r²SCAN on HSE06 geometries predicts that the (Vac_Si + C_Si) complex in β-Si3N4 (charge 0, spin 1, about C1 symmetry, nucleus: N with 1 N at 1.37 Å and 2 Si at 1.84 to 1.85 Å, 3.71 Å from the atom with the most spin) (remark: the ground state is unsure) has a quadrupole coupling eQVzz/h of ¹⁴N of 3.94 MHz and a net spin on the atom (in its Voronoi cell) of 0.401 electrons.